Simulation summary

Crystal	Space group	Method	Remark	Result
Td-MoTe₂ contact to single-layer arsenene	-	r²SCAN+rVV10 with HSE06 band edges	this method failed a lab check: a barrier's change between two contacts, against spectra	electron barrier height 1.21 eV; hole barrier height 0.894 eV
Sc₃SbTe₂	No. 166	r²SCAN+rVV10	-	formation energy per atom -1.31 eV atom⁻¹
hexagonal cadmium telluride	-	derived from HSE06 and from an estimate of the branch point (r²SCAN+rVV10)	-	shifted CNL position E_CNL − EV 1.042 eV
Cr(110) deposited on LaSe(100), coincidence cell 2	-	r²SCAN+rVV10	-	ideal work of separation (W_sep) 2.01 J/m^2; minimum atom–atom distance between film and substrate 2.58 Å; contact potential difference V_CPD 2.38 eV